Crystal  Symmetry  Functional  Remark  Formation energy per atom [eV atom⁻¹]
monoclinic Ag2BiAsO6  #5  SCAN  doubtful: it includes the strain energy of another functional's geometry  -0.8
tetragonal TiMo3  #123  r2SCAN  -  -0.1
HgAl2Se4  P-42m  PET-OMat-S (machine-learned potential)  -  -0.7
rhombohedral ordered Mg0.4Zn0.6S0.6Te0.4  #160  r2SCAN  -  -1.0
LaWN3  P21/m  LDA  -  -1.3
tetragonal Zr3AgZn2  #123  TM  doubtful: it includes the strain energy of another functional's geometry  -0.2
GaAl3N3P  Amm2  mBEEF  -  -0.9
rhombohedral VMo6  #166  PET-OMat-S (machine-learned potential)  -  -0.1
monoclinic SbAs3O2S4  #8  LDA  doubtful: it includes the strain energy of another functional's geometry  -0.5
trigonal CdHg2Zn3Se6  #156  r2SCAN  -  -0.6
cubic NbCd3  #221  r2SCAN  -  0.1
LaSc2Br3At6  Cm  rVV10  -  -1.4
rhombohedral Pb2Zn3Se3Te2  #160  HSE06  -  -0.5
orthorhombic ZrRhPdAu  #47  LDA  -  -0.8
orthorhombic TiPTe  #71  WC  doubtful: it includes the strain energy of another functional's geometry  -0.8
cubic HfAu3S4  #215  vdW-DF2  -  -0.5